Calculated properties

Q: What does PBE0-D3(BJ)//ωB97X-D3(BJ) give for the dissociation of an isolated TiCl(NH₂) molecule into Ti(NH₂) and Cl⁻ upon capture of a free electron (remark: not checked against measurements)?
A: The thermochemical threshold energy at 0 K is 1.47 eV.

Q: What does RPBE//rev-vdW-DF2 give for CH3CH(CH2)NC(CH3)NC(CH2)CH3 adsorbed on Cu(111) (remark: the same calculation in rev-vdW-DF2 missed its lab check)?
A: The formation energy (against CH4(g), NH3(g) and H2(g)) is 11.45 eV.

Q: What does PBE0-D3(BJ)//ωB97X-D3(BJ) give for gaseous CH2NH2 (name: aminomethyl radical) (remark: not checked against measurements; the ion is at best metastable)?
A: The anion vertical detachment energy is 0.19 eV.

Task: estimate the r2SCAN+rVV10 result for Pt(MeCp)Me3 adsorbed on Si0.5Ge0.5(100), with OH on each dimer's Si and H on its Ge, on alternate sides of the row (0.82 intact molecules per nm²) (remark: one random arrangement of the alloy).
Answer: deformation energy of the surface 0.07 eV, deformation energy of the adsorbate 0.03 eV, interaction energy of the deformed adsorbate and surface -0.87 eV and nonlocal dispersion term of the adsorption energy -0.44 eV

Q: What does HSE06 on r2SCAN geometries give for an O atom (bonded to 3 Ga; 3.56 Å from the defect) at an O vacancy holding one H (charge -1; as H on metal; the missing O was bonded to 1 In, 1 Ga and 2 Zn; nearest metals Ga at 1.2 Å, Ga at 1.7 Å, Ga at 2.8 Å, Zn at 3.0 Å and In at 3.3 Å) in amorphous InGaZnO4 (cooled at 3 K/ps) (remark: such values missed their lab check; a learned potential made the glass; it may ionize in a larger cell; metals trap two of the electrons, and in HSE06 such forms are almost never as stable as charge +1)?
A: The quadrupole coupling C_Q of ¹⁷O is 3.86 MHz.

Q: What does ωB97M-V//ωB97X-D3(BJ) give for gaseous AlMe2(NH3) (name: amminedimethylaluminium)?
A: The change in the cation's energy on relaxing from the neutral's geometry is -1.00 eV and the change in the anion's energy on relaxing from the neutral's geometry is -0.13 eV.

Q: What does binary-encounter-Bethe (BEB) theory on Hartree-Fock orbitals with an ωB97M-V threshold give for gaseous InH2(tBu) (name: (tert-butyl)dihydridoindium) (remark: not checked against measurements)?
A: The total electron-impact ionization cross section at 10 eV is 0.295 Å², the total electron-impact ionization cross section at 12 eV is 0.872 Å², the total electron-impact ionization cross section at 15 eV is 2.32 Å², the total electron-impact ionization cross section at 20 eV is 5.78 Å², the total electron-impact ionization cross section at 30 eV is 10.7 Å² and the total electron-impact ionization cross section at 50 eV is 14.8 Å².

Task: estimate the transition-state theory on HSE06-D3(BJ)//r2SCAN+rVV10 result for the reaction Sn (adatom) + In (top layer) → Sn (top layer) + In (adatom) (an adatom's exchange into the top layer) on clean InAs(110) (1.57 nm² cell) (remark: not checked against measurements).
Answer: log10 of the rate constant of crossing the barrier in s⁻¹ (400 °C) 6.1, log10 of the rate constant of crossing the barrier in s⁻¹ (550 °C) 7.3 and log10 of the rate constant of crossing the barrier in s⁻¹ (700 °C) 8.0

Task: estimate the LAK + Boltzmann transport with a constant mean free path result for RhSn2 [Cmce] (r2SCAN structure, axes b < c < a) (remark: the same calculation in r2SCAN missed its lab check; so anisotropic that a polycrystal's value can lie far from the mean).
Answer: apparent carrier density from the size of the mean Hall coefficient at 295 K 1.32 ×10²² cm⁻³ and Hall mobility at 295 K per nm of mean free path 2.08 cm²/(V s)

Task: estimate the ωB97M-V//ωB97X-D3(BJ) result for the gas-phase dissociative electron attachment e⁻ + MoF5(NH2) → MoF5⁻ + NH2 (remark: not checked against measurements).
Answer: thermochemical threshold energy at 0 K -1.33 eV

Task: estimate the r2SCAN with half a core hole result for an O atom (neighbours Ga at 1.82 Å (which has 4 O), In at 2.23 Å (6 O), In at 2.24 Å (5 O), Zn at 2.44 Å (5 O)) in a-InGaZnO (In:Ga:Zn = 2:1:1) (defect-free, melt-quenched sample 2, broadened by 1 eV, energy scale aligned to the experimental peak of ZnO) (remark: not checked against measurements; a learned potential made the glass).
Answer: peak cross-section of the O K-edge absorption (1st of 2 peaks) 1.08 Mb and peak cross-section of the O K-edge absorption (2nd of 2 peaks) 0.90 Mb

Task: estimate the PBEsol ΔSCF on r2SCAN+rVV10 geometries result for a C atom (in C3H9Si; bonded to 3 H and Si; one of 3 alike) of the adsorbed product of the step O-H* + SiMe3(NMe2) → O-SiMe3* + HNMe2 on GaN(0001) with H₂O adsorbed on a quarter of the first-layer Ga atoms and OH on all the others (surface coverage 0.95 nm⁻²) (remark: not checked against measurements; the slab has an unscreened polarization field; the surface is metastable, as it has a lower form; the product may have lower forms).
Answer: core-level C 1s binding-energy shift (relative to C bonded to 3 H and Si in gaseous SiMe3(NMe2)) -0.97 eV